Computed values

r2SCAN+rVV10 run on K3As2Br6Cl3 in P-3m1 finished: electron density-of-states effective mass = 0.36 m₀, 300 K effective density of conduction-band states NC = 5.4e+18 per cm³, energy separation between the two lowest conduction bands = 0.82 eV, effective hole mass = 1.0 m₀, hole density-of-states effective mass = 2.9 m₀, NV (300 K) = 1.3e+20 per cm³
DFT (r2SCAN) run on LaGaPoO₆ in P3̄1c finished: electron density-of-states effective mass = 0.80 m₀, 300 K effective density of conduction-band states NC = 1.8e+19 per cm³, energy separation between the two lowest conduction bands = 0.21 eV, effective hole mass = 3.4 m₀, hole density-of-states effective mass = 10 m₀, NV (300 K) = 8.5e+20 per cm³